{"formula": "Si(111) whose top-layer Si atoms each carry one H", "case": "etch step (*Si)3SiCl + HCl(g) → (*Si)2SiCl2 + *SiH (HCl breaking the Si-Si back bond), 1.15 nm² surface cell", "xc": "rev-vdW-DF2//r2SCAN+rVV10", "remark": "r2SCAN+rVV10 missed its lab check on barriers; a higher saddle may lie on the way; a lower path may exist; other bonds change too", "energy barrier from the adsorbed state [eV]": 1.90, "apparent activation barrier relative to the separated reactants [eV]": 1.72, "barrier for the reverse step, starting from an intermediate [eV]": 1.63}
{"formula": "α-cristobalite SiO2(101) slab terminated with chlorine at 4.9 atoms/nm²", "case": "reaction Mo(CO)6 → Mo(CO)5* + CO, 1.63 nm² supercell", "xc": "optB88-vdW//r2SCAN+rVV10", "remark": "r2SCAN+rVV10 missed its lab check on barriers", "reaction barrier from the adsorbed state [eV]": 1.45, "ΔETS (vs. separated reactants) [eV]": 0.85}